Simulation summary

Calculations on orthorhombic C1 Ge3 Pb1 Si3 (Pmm2) (biaxially strained by +3.6% in the (100) plane, cell otherwise fixed) with PBEsol yield a calculated band gap of 0.0 eV.